Simulation summary

DFT-r2SCAN gives a Ga atom (bonded to 5 O at 1.91 to 2.01 Å) in amorphous oxide of In and Ga in the atomic ratio 2:1 (defect-free, melt-quenched sample 7) (remark: such values missed their lab check; a learned potential made the glass) a ⁷¹Ga quadrupole coupling constant (C_Q) of 24.1 MHz and an asymmetry η_Q of the quadrupole coupling tensor of 0.27.

HSE06 on r2SCAN geometries predicts that a Ga atom (bonded to 4 O at 1.80 to 1.92 Å) in amorphous In-Ga-Zn oxide (In:Ga:Zn = 3:1:1) (defect-free, quenched sample 7) (remark: such values missed their lab check; a learned potential made the glass) has a ⁷¹Ga quadrupole coupling constant (C_Q) of 25.0 MHz.

DFT-r2SCAN gives a Ga atom (bonded to 5 O; 2.93 Å from the defect) at interstitial H (charge -1; as H on metal; nearest metals In at 1.8 Å, Ga at 2.4 Å, Ga at 2.9 Å, In at 2.9 Å and Zn at 3.0 Å) in amorphous indium gallium zinc oxide with an atomic ratio of In:Ga:Zn = 3:2:1 (remark: such values missed their lab check; a learned potential made the glass; usually not the lowest form at this charge) a ⁷¹Ga quadrupole coupling constant (C_Q) of 12.6 MHz and an asymmetry η_Q of the quadrupole coupling tensor of 0.67.

HSE06 on r2SCAN geometries gives a Ga atom (bonded to 5 O at 1.90 to 1.93 Å) in amorphous Ga2O3 (defect-free, quenched sample 7) (remark: such values missed their lab check; a learned potential made the glass) a ⁷¹Ga quadrupole coupling constant (C_Q) of -16.1 MHz.

DFT-r2SCAN predicts that a Ga atom (bonded to 6 O; 3.61 Å from the defect) at an O vacancy holding two H (charge +2; as one H on metal and a hydroxyl; the missing O was bonded to 3 Ga; nearest metals Ga at 1.8 Å, Ga at 1.8 Å, Ga at 2.5 Å, Ga at 3.3 Å and Ga at 3.4 Å) in amorphous oxide of Ga and Zn in the atomic ratio 5:1 (remark: such values missed their lab check; a learned potential made the glass) has a ⁷¹Ga quadrupole coupling constant (C_Q) of 27.3 MHz and an asymmetry η_Q of the quadrupole coupling tensor of 0.36.

HSE06 on r2SCAN geometries gives a Ga atom (bonded to 5 O; to 4 O without the defect; 3.94 Å from the defect) at interstitial H (charge +1; as a hydroxyl; nearest metals Ga at 2.4 Å, Ga at 2.6 Å, Ga at 2.9 Å, Ga at 2.9 Å and In at 3.1 Å) in amorphous oxide of In and Ga in the atomic ratio 1:5 (remark: such values missed their lab check; a learned potential made the glass; includes a lasting rearrangement of the glass; the sign means little, as η is near 1) a ⁷¹Ga quadrupole coupling constant (C_Q) of 14.7 MHz.

LAK on r2SCAN geometries gives a Ga atom (bonded to 5 O; 3.23 Å from the defect) at interstitial H (charge +1; as a hydroxyl; nearest metals Zn at 2.4 Å, In at 2.7 Å, In at 2.8 Å, Zn at 2.9 Å and Ga at 3.2 Å) in amorphous indium gallium zinc oxide with an atomic ratio of In:Ga:Zn = 1:4:1 (remark: such values missed their lab check; a learned potential made the glass) a ⁷¹Ga quadrupole coupling constant (C_Q) of 11.0 MHz.

HSE06 on r2SCAN geometries predicts that a Ga atom (bonded to 4 O; 2.93 Å from the defect) at interstitial H (charge -1; as a hydroxyl; nearest metals Zn at 2.4 Å, Ga at 2.4 Å, In at 2.7 Å, Zn at 2.8 Å and Zn at 2.8 Å) in amorphous indium gallium zinc oxide with an atomic ratio of In:Ga:Zn = 1:3:2 (remark: such values missed their lab check; a learned potential made the glass; metals trap two of the electrons, and in HSE06 such forms are almost never as stable as charge +1; the sign means little, as η is near 1) has a ⁷¹Ga quadrupole coupling constant (C_Q) of -16.2 MHz.

DFT-r2SCAN predicts that a Ga atom (bonded to 4 O at 1.86 to 1.91 Å) in amorphous oxide of In and Ga in the atomic ratio 1:2 (defect-free, melt-quenched sample 7) (remark: such values missed their lab check; a learned potential made the glass; the sign means little, as η is near 1) has a ⁷¹Ga quadrupole coupling constant (C_Q) of 16.0 MHz and an asymmetry η_Q of the quadrupole coupling tensor of 0.95.

LAK on r2SCAN geometries gives a Ga atom (with a share of the trapped electrons; neighbours O at 1.88, 1.95 and 1.97 Å; nearest metal In at 2.64 Å; 4.63 Å from the defect) at interstitial H (charge -1; as a hydroxyl; nearest metals Zn at 2.6 Å, Zn at 2.6 Å, In at 2.6 Å, In at 2.6 Å and Ga at 2.7 Å) in amorphous In-Ga-Zn oxide (In:Ga:Zn = 5:1:3) (remark: such values missed their lab check; a learned potential made the glass; metals trap two of the electrons, and in HSE06 such forms are almost never as stable as charge +1; includes a lasting rearrangement of the glass) a ⁷¹Ga quadrupole coupling constant (C_Q) of -22.4 MHz and an asymmetry η_Q of the quadrupole coupling tensor of 0.27.

LAK on r2SCAN geometries predicts that a Ga atom (bonded to 4 O; to 5 O without the defect; 2.27 Å from the defect) at an O vacancy (charge +2; the missing O was bonded to 1 In, 2 Ga and 1 Zn; nearest metals Ga at 2.1 Å, Ga at 2.3 Å, In at 2.7 Å, Ga at 3.0 Å and Zn at 3.0 Å) in amorphous indium gallium zinc oxide with an atomic ratio of In:Ga:Zn = 2:1:1 (remark: such values missed their lab check; a learned potential made the glass; includes a lasting rearrangement of the glass) has a ⁷¹Ga quadrupole coupling constant (C_Q) of 26.1 MHz.

DFT-r2SCAN predicts that a Ga atom (bonded to 4 O; 3.86 Å from the defect) at an O vacancy holding one H (charge -1; as H on metal; the missing O was bonded to 1 In and 2 Ga; nearest metals In at 1.8 Å, Ga at 1.8 Å, Ga at 2.4 Å, Zn at 2.8 Å and In at 2.9 Å) in amorphous indium gallium zinc oxide with an atomic ratio of In:Ga:Zn = 2:3:1 (remark: such values missed their lab check; a learned potential made the glass; metals trap two of the electrons, and in HSE06 such forms are almost never as stable as charge +1) has a ⁷¹Ga quadrupole coupling constant (C_Q) of 13.1 MHz and an asymmetry η_Q of the quadrupole coupling tensor of 0.40.

LAK on r2SCAN geometries gives a Ga atom (bonded to 4 O; 2.63 Å from the defect) at interstitial H (charge -1; as a hydroxyl; nearest metals Zn at 2.3 Å, Zn at 2.4 Å, Ga at 2.6 Å, Zn at 2.9 Å and Ga at 2.9 Å) in amorphous oxide of Ga and Zn in the atomic ratio 1:1 (remark: such values missed their lab check; a learned potential made the glass; metals trap two of the electrons; includes a lasting rearrangement of the glass; the sign means little, as η is near 1) a ⁷¹Ga quadrupole coupling constant (C_Q) of -12.1 MHz.

HSE06 on r2SCAN geometries predicts that a Ga atom (bonded to 5 O at 1.87 to 2.04 Å) in amorphous oxide of Ga and Zn in the atomic ratio 2:1 (defect-free, melt-quenched sample 5) (remark: such values missed their lab check; a learned potential made the glass) has a ⁷¹Ga quadrupole coupling constant (C_Q) of 16.5 MHz.

LAK on r2SCAN geometries predicts that a Ga atom (bonded to 4 O; to 5 O without the defect; 2.44 Å from the defect) at an O vacancy with one H 4.3 Å away (charge +1; as H on metal; the missing O was bonded to 3 Ga and 1 Zn; the metals nearest to the vacant site are Ga at 2.1 Å, Zn at 2.2 Å, Ga at 2.4 Å, Ga at 2.5 Å and Ga at 3.1 Å) in low-density a-InGaZnO₄ (ρ = 5.53 g/cm³) (remark: such values missed their lab check; a learned potential made the glass; the structure isn't a minimum in HSE06) has a ⁷¹Ga quadrupole coupling constant (C_Q) of -16.0 MHz.

DFT-r2SCAN gives a Ga atom (bonded to 5 O; 3.61 Å from the defect) at an O vacancy holding two H (charge 0; as two H on metals; the missing O was bonded to 2 Ga and 1 Zn; nearest metals Ga at 1.8 Å, Ga at 1.9 Å, Zn at 2.5 Å, Ga at 2.6 Å and Zn at 3.2 Å) in amorphous indium gallium zinc oxide with an atomic ratio of In:Ga:Zn = 1:3:6 (remark: such values missed their lab check; a learned potential made the glass) a ⁷¹Ga quadrupole coupling constant (C_Q) of -15.9 MHz and an asymmetry η_Q of the quadrupole coupling tensor of 0.57.

LAK on r2SCAN geometries gives a Ga atom (bonded to 4 O; 2.66 Å from the defect) at interstitial H (charge -1; as H on metal; nearest metals In at 1.8 Å, In at 2.1 Å, Ga at 2.7 Å, In at 3.2 Å and Ga at 3.4 Å) in amorphous In-Ga oxide (In:Ga = 1:1) (remark: such values missed their lab check; a learned potential made the glass; usually not the lowest form at this charge; includes a lasting rearrangement of the glass) a ⁷¹Ga quadrupole coupling constant (C_Q) of -9.9 MHz.

HSE06 on r2SCAN geometries gives a Ga atom (neighbours O at 1.81, 1.82 and 1.93 Å; H at 1.60 Å; nearest metal Ga at 3.05 Å; 1.6 Å from the defect) at an O vacancy holding one H (charge +1; as H on metal; the missing O was bonded to 1 In, 1 Ga and 1 Zn; nearest metals Ga at 1.7 Å, In at 2.3 Å, Zn at 2.4 Å, In at 3.3 Å and Zn at 3.3 Å) in amorphous indium gallium zinc oxide with an atomic ratio of In:Ga:Zn = 2:1:2 (remark: such values missed their lab check; a learned potential made the glass) a ⁷¹Ga quadrupole coupling constant (C_Q) of 24.5 MHz and an asymmetry η_Q of the quadrupole coupling tensor of 0.48.

LAK on r2SCAN geometries predicts that a Ga atom (bonded to 5 O and 1 H; to 5 O without the defect; 1.89 Å from the defect) at interstitial H (charge -1; as H on metal; nearest metals In at 1.8 Å, Ga at 1.9 Å, Zn at 2.5 Å, Zn at 3.2 Å and In at 3.3 Å) in amorphous indium gallium zinc oxide with an atomic ratio of In:Ga:Zn = 2:1:3 (remark: such values missed their lab check; a learned potential made the glass; usually not the lowest form at this charge; includes a lasting rearrangement of the glass) has a ⁷¹Ga quadrupole coupling constant (C_Q) of -20.0 MHz.

DFT-r2SCAN predicts that a Ga atom (bonded to 5 O; 2.77 Å from the defect) (the lower in coupling of 2 such) at interstitial H (charge +1; as a hydroxyl; nearest metals Ga at 2.3 Å, In at 2.6 Å, Ga at 2.8 Å, Ga at 2.8 Å and Ga at 2.9 Å) in amorphous In-Ga-Zn oxide (In:Ga:Zn = 1:2:1) (remark: such values missed their lab check; a learned potential made the glass) has a ⁷¹Ga quadrupole coupling constant (C_Q) of -21.4 MHz and an asymmetry η_Q of the quadrupole coupling tensor of 0.55.

DFT-r2SCAN gives a Ga atom (bonded to 5 O; 3.33 Å from the defect) at an O vacancy holding one H (charge +1; as H on metal; the missing O was bonded to 3 In; nearest metals In at 2.2 Å, In at 2.5 Å, In at 2.6 Å, In at 2.8 Å and Ga at 3.0 Å) in amorphous oxide of In and Ga in the atomic ratio 3:1 (remark: such values missed their lab check; a learned potential made the glass) a ⁷¹Ga quadrupole coupling constant (C_Q) of 22.2 MHz and an asymmetry η_Q of the quadrupole coupling tensor of 0.88.

HSE06 on r2SCAN geometries gives a Ga atom (bonded to 4 O; 3.86 Å from the defect) at an O vacancy holding one H (charge +1; as H on metal; the missing O was bonded to 2 Ga and 1 Zn; nearest metals Ga at 2.1 Å, Zn at 2.3 Å, Ga at 2.4 Å, Ga at 3.0 Å and Zn at 3.2 Å) in amorphous oxide of Ga and Zn in the atomic ratio 1:2 (remark: such values missed their lab check; a learned potential made the glass; includes a lasting rearrangement of the glass) a ⁷¹Ga quadrupole coupling constant (C_Q) of 22.9 MHz.

DFT-r2SCAN gives a Ga atom (bonded to 5 O; to 4 O without the defect; 3.44 Å from the defect) at an O vacancy holding one H (charge +1; as H on metal; the missing O was bonded to 4 Zn; nearest metals Zn at 1.9 Å, Zn at 1.9 Å, Zn at 1.9 Å, Zn at 2.2 Å and Ga at 3.4 Å) in amorphous indium gallium zinc oxide with an atomic ratio of In:Ga:Zn = 5:1:6 (remark: such values missed their lab check; a learned potential made the glass) a ⁷¹Ga quadrupole coupling constant (C_Q) of -13.3 MHz and an asymmetry η_Q of the quadrupole coupling tensor of 0.77.

DFT-r2SCAN gives a Ga atom (bonded to 4 O; 3.02 Å from the defect) at interstitial H (charge -1; as H on metal; nearest metals Zn at 1.6 Å, Ga at 1.8 Å, Zn at 2.9 Å, Ga at 3.0 Å and Ga at 3.3 Å) in amorphous In-Ga-Zn oxide (In:Ga:Zn = 1:1:2) (remark: such values missed their lab check; a learned potential made the glass; usually not the lowest form at this charge; includes a lasting rearrangement of the glass) a ⁷¹Ga quadrupole coupling constant (C_Q) of -11.8 MHz and an asymmetry η_Q of the quadrupole coupling tensor of 0.68.